First-principles data

The (110) surface of MnP4 (Cc) (ending in P over P, P, P and MnP2, from the bulk band edges) was studied in hybrid DFT (HSE06), where its ionization energy equals 5.84 eV. Within hybrid DFT (HSE06), V(Mg) in magnesium selenate (MgSeO4) (Pnma) is found to have a transition level above valence band (+4/+2) of 0.27 eV, a transition level below conduction band (+4/+2) of 5.36 eV, a transition level above valence band (+2/+1) of 0.54 eV and a transition level below conduction band (+2/+1) of 5.09 eV.